Computed values

Zr2MoAu in P4/mmm, (110)-oriented surface, 7.2 Å thick film / hybrid DFT (HSE06) / work function: 4.10 eV